Simulation summary

| crystal | symmetry | system | functional | electron affinity [eV] |
|---|---|---|---|---|
| CrVO4-type VPO4(112) surface | - | O-terminated, with O beneath, from the bulk band edges | HSE | 4.43 |
| trigonal Mn2TiO6(10-10) surface | P-31m, trigonal | terminated by half a plane of MnO2, with half a plane of MnO2 and TiO2 beneath, from the bulk band edges | HSE | 5.29 |
| marcasite LiO2(001) surface | Pnnm, orthorhombic | LiO2-terminated, with LiO2 beneath, from the bulk band edges | r²SCAN | 4.32 |
| RhPS | Pca21 | (010) surface, ending in S over Rh, from the bulk band edges | HSE | 3.91 |